Simulation summary

radium europium tantalum oxide RaEuTa2O7 (Immm, no. 71), 151Eu Mössbauer spectrum by DFT-r2SCAN -> mean IS (vs. EuF3) -11.4 mm/s
Eu-Al-Sn compound EuAlSn (P6_3/mmc, no. 194), 151Eu Mössbauer spectrum by DFT-r2SCAN -> mean IS (vs. EuF3) -10.3 mm/s
potassium europium molybdenum oxide KEu2MoO6 (C2/m, no. 12), 151Eu Mössbauer spectrum by DFT-r2SCAN -> mean IS (vs. EuF3) -5.2 mm/s
Eu2SiO4 (Pnma, no. 62), 151Eu Mössbauer spectrum by DFT-r2SCAN -> mean IS (vs. EuF3) -13.7 mm/s
barium europium neptunium oxide Ba2EuNpO6 (P-1, no. 2), 151Eu Mössbauer spectrum by DFT-r2SCAN -> mean IS (vs. EuF3) -4.0 mm/s